Calculations on the 11 O atoms (those within 4 Å of the defect) at an O vacancy holding one H (charge +1; as H on metal; the missing O was bonded to 1 Ga and 3 Zn; nearest metals Ga at 1.7 Å, Zn at 2.0 Å, Zn at 2.3 Å, Zn at 2.4 Å and Zn at 3.4 Å) in amorphous Ga-Zn oxide (Ga:Zn = 1:5) with r2SCAN meta-GGA (remark: not checked against measurements; a learned potential made the glass; without the cell's charged background, about 0.2 eV higher per unit of positive charge) yield a mean O 1s ΔBE (initial state, same atoms, defective minus defect-free) of 0.28 eV.
With r2SCAN meta-GGA, we obtain for the 84 O atoms in amorphous Ga-Zn-O with Ga:Zn = 1:2 (sample 3, generated by quenching, no defect introduced) (remark: not checked against measurements; a learned potential made the glass) an average initial-state chemical shift in O 1s binding energy for the 10 sites that are 4-fold coordinated by zinc, referenced to the mean over all oxygen sites of -0.12 eV.
With r2SCAN meta-GGA, we obtain for the 11 O atoms (those within 4 Å of the defect) at interstitial H (charge -1; as H on metal; nearest metals Ga at 1.6 Å, Ga at 2.1 Å, In at 2.9 Å, Ga at 3.0 Å and Ga at 3.0 Å) in amorphous In-Ga-O with In:Ga = 1:5 (remark: not checked against measurements; a learned potential made the glass; usually not the lowest form at this charge; without the cell's charged background, about 0.2 eV higher per unit of positive charge) a mean O 1s ΔBE (initial state, same atoms, defective minus defect-free) of -0.09 eV.